Formula, System, Functional, Remark, Initial-state chemical shift of the O 1s binding energy from its mean in the defect-free film [eV], "Initial-state contribution to the O 1s binding energy shift, referenced to the same atom with no defect present [eV]"
amorphous In-Ga oxide (In:Ga = 1:2), "O atom (bonded to 1 In and 2 Ga; 3.78 Å from the defect) at an O vacancy (charge 0; the missing O was bonded to 1 In and 2 Ga; nearest metals Ga at 1.7 Å, In at 1.8 Å, Ga at 2.4 Å, Ga at 3.4 Å and Ga at 3.4 Å)", r²SCAN, not checked against measurements; a learned potential made the glass; it may ionize in a larger cell; with the core hole its sign may differ, -0.34, -0.21
amorphous oxide of Ga and Zn in the atomic ratio 2:1, "O atom (bonded to 2 Ga and 1 Zn; 3.47 Å from the defect) at an O vacancy (charge +2; the missing O was bonded to 2 Ga and 1 Zn; nearest metals Zn at 2.6 Å, Zn at 3.0 Å, Ga at 3.1 Å, Ga at 3.2 Å and Ga at 3.6 Å)", r²SCAN, "not checked against measurements; a learned potential made the glass; without the cell's charged background, about 0.2 eV higher per unit of positive charge; with the core hole its sign may differ", 0.55, 0.28
amorphous oxide of In and Ga in the atomic ratio 1:5, "O atom (bonded to 2 In and 1 Ga; 2.59 Å from the defect) at an O vacancy with two H 3.9 and 4.1 Å away (charge 0; as two H on metals; the missing O was bonded to 3 Ga; the metals nearest to the vacant site are Ga at 2.1 Å, Ga at 2.1 Å, Ga at 2.8 Å, Ga at 2.9 Å and Ga at 2.9 Å)", r²SCAN, not checked against measurements; a learned potential made the glass; includes a lasting rearrangement of the glass; with the core hole its sign may differ, -0.45, -0.31
amorphous In-Ga-Zn oxide (In:Ga:Zn = 3:2:1), "O atom (bonded to 3 In; 3.67 Å from the defect) at an O vacancy (charge +2; the missing O was bonded to 4 In; nearest metals In at 2.3 Å, In at 2.4 Å, In at 2.6 Å, In at 2.7 Å and Ga at 3.3 Å)", r²SCAN, "not checked against measurements; a learned potential made the glass; the structure isn't a minimum in HSE06; without the cell's charged background, about 0.2 eV higher per unit of positive charge; with the core hole its sign may differ", 0.16, 0.22
a-InGaZnO₄ cooled at a rate of 3 × 10¹² K/s, "O atom (bonded to 2 In and 1 Ga; to 2 In, 1 Ga and 1 Zn without the defect; 2.74 Å from the defect) at an O vacancy with one H 2.3 Å away (charge -1; as H on metal; the missing O was bonded to 2 In and 1 Ga; the metals nearest to the vacant site are Ga at 1.4 Å, In at 1.8 Å, In at 2.2 Å, Ga at 3.3 Å and Zn at 3.5 Å)", r²SCAN, "not checked against measurements; a learned potential made the glass; metals trap two of the electrons, and in HSE06 such forms are almost never as stable as charge +1; without the cell's charged background, about 0.2 eV higher per unit of positive charge; with the core hole its sign may differ", 0.01, -0.17
a-In–Ga–Zn–O with cation ratio In:Ga:Zn = 4:1:1, "O atom (bonded to 2 In and 1 Ga; to 3 In and 1 Ga without the defect; 3.39 Å from the defect) at an O vacancy with one H 4.0 Å away (charge -1; as H on metal; the missing O was bonded to 4 In; the metals nearest to the vacant site are In at 1.7 Å, In at 1.9 Å, In at 2.0 Å, Zn at 3.7 Å and Ga at 3.8 Å)", r²SCAN, "not checked against measurements; a learned potential made the glass; metals trap two of the electrons, and in HSE06 such forms are almost never as stable as charge +1; without the cell's charged background, about 0.2 eV higher per unit of positive charge; with the core hole its sign may differ", 0.24, -0.25
amorphous oxide of In and Zn in the atomic ratio 5:1, "O atom (bonded to 3 In and 1 Zn; to 3 In without the defect; 3.18 Å from the defect) at interstitial H (charge -1; as H on metal; nearest metals In at 1.9 Å, In at 2.0 Å, Zn at 2.7 Å, In at 3.2 Å and In at 3.4 Å)", r²SCAN, "not checked against measurements; a learned potential made the glass; usually not the lowest form at this charge; without the cell's charged background, about 0.2 eV higher per unit of positive charge; with the core hole its sign may differ", 0.41, 0.62
amorphous In2O3, "O atom (bonded to 3 In; 3.06 Å from the defect) at an O vacancy holding one H (charge +1; as H on metal; the missing O was bonded to 4 In; nearest metals In at 2.3 Å, In at 2.4 Å, In at 2.5 Å, In at 2.6 Å and In at 3.5 Å)", r²SCAN, "not checked against measurements; a learned potential made the glass; without the cell's charged background, about 0.2 eV higher per unit of positive charge; with the core hole its sign may differ", -0.28, -0.06
a-In–Ga–Zn–O with cation ratio In:Ga:Zn = 2:1:1, "O atom (bonded to 3 In and 1 Ga; 3.75 Å from the defect) at an O vacancy (charge +2; the missing O was bonded to 2 In and 1 Ga; nearest metals In at 2.0 Å, In at 2.3 Å, Ga at 2.5 Å, In at 3.1 Å and In at 3.4 Å)", r²SCAN, "not checked against measurements; a learned potential made the glass; includes a lasting rearrangement of the glass; without the cell's charged background, about 0.2 eV higher per unit of positive charge; with the core hole its sign may differ", 0.14, 0.01
amorphous In-Ga-Zn oxide (In:Ga:Zn = 10:1:1), "O atom (bonded to 3 In; 3.60 Å from the defect) at an O vacancy (charge +2; the missing O was bonded to 2 In and 1 Ga; nearest metals Ga at 2.1 Å, In at 2.4 Å, In at 2.4 Å, Zn at 2.9 Å and In at 3.5 Å)", r²SCAN, "not checked against measurements; a learned potential made the glass; without the cell's charged background, about 0.2 eV higher per unit of positive charge; with the core hole its sign may differ", -0.23, -0.02
amorphous oxide of In and Zn in the atomic ratio 1:3, "O atom (bonded to 1 In and 3 Zn; 2.95 Å from the defect) at interstitial H (charge -1; as a hydroxyl; nearest metals Zn at 2.3 Å, Zn at 2.4 Å, Zn at 2.4 Å, In at 2.7 Å and Zn at 2.8 Å)", r²SCAN, "not checked against measurements; a learned potential made the glass; it may ionize in a larger cell; metals trap two of the electrons, and in HSE06 such forms are almost never as stable as charge +1; includes a lasting rearrangement of the glass; without the cell's charged background, about 0.2 eV higher per unit of positive charge; with the core hole its sign may differ", -0.01, 0.18
amorphous Ga₂O₃ (a-Ga₂O₃), "O atom (bonded to 3 Ga; 2.76 Å from the defect) at interstitial H (charge +1; as a hydroxyl; nearest metals Ga at 2.4 Å, Ga at 2.4 Å, Ga at 2.5 Å, Ga at 2.5 Å and Ga at 2.6 Å)", r²SCAN, "not checked against measurements; a learned potential made the glass; without the cell's charged background, about 0.2 eV higher per unit of positive charge; with the core hole its sign may differ", -0.55, 0.20
amorphous oxide of In and Zn in the atomic ratio 2:1, "O atom (bonded to 2 In and 1 Zn; to 3 In and 1 Zn without the defect; 2.86 Å from the defect) at an O vacancy (charge +2; the missing O was bonded to 3 In; nearest metals In at 2.0 Å, In at 2.3 Å, Zn at 3.3 Å, In at 3.3 Å and In at 3.6 Å)", r²SCAN, "not checked against measurements; a learned potential made the glass; the structure isn't a minimum in HSE06; includes a lasting rearrangement of the glass; without the cell's charged background, about 0.2 eV higher per unit of positive charge; with the core hole its sign may differ", -0.09, -0.28
amorphous oxide of Ga and Zn in the atomic ratio 1:5, "O atom (bonded to 3 Zn; to 4 Zn without the defect; 3.16 Å from the defect) at interstitial H (charge -1; as a hydroxyl; nearest metals Zn at 2.4 Å, Zn at 2.5 Å, Zn at 2.5 Å, Zn at 2.6 Å and Ga at 2.8 Å)", r²SCAN, "not checked against measurements; a learned potential made the glass; metals trap two of the electrons, and in HSE06 such forms are almost never as stable as charge +1; includes a lasting rearrangement of the glass; without the cell's charged background, about 0.2 eV higher per unit of positive charge; with the core hole its sign may differ", -0.98, -0.53
amorphous In-Ga-Zn oxide (In:Ga:Zn = 2:1:2), "O atom (bonded to 1 In, 1 Ga and 1 Zn; to 1 In, 1 Ga and 2 Zn without the defect; 2.80 Å from the defect) at an O vacancy (charge +2; the missing O was bonded to 2 In, 1 Ga and 1 Zn; nearest metals Ga at 2.1 Å, Zn at 2.4 Å, In at 2.4 Å, In at 2.7 Å and Ga at 3.0 Å)", r²SCAN, "not checked against measurements; a learned potential made the glass; includes a lasting rearrangement of the glass; without the cell's charged background, about 0.2 eV higher per unit of positive charge; with the core hole its sign may differ", 0.55, 0.31
a-In–Ga–Zn–O with cation ratio In:Ga:Zn = 1:4:1, "O atom (bonded to 2 Ga and 1 Zn; 3.91 Å from the defect) at interstitial H (charge -1; as a hydroxyl; nearest metals Ga at 2.3 Å, Ga at 2.4 Å, Ga at 2.6 Å, Ga at 2.7 Å and Ga at 2.8 Å)", r²SCAN, "not checked against measurements; a learned potential made the glass; metals trap two of the electrons, and in HSE06 such forms are almost never as stable as charge +1; includes a lasting rearrangement of the glass; without the cell's charged background, about 0.2 eV higher per unit of positive charge; with the core hole its sign may differ", 0.02, -0.02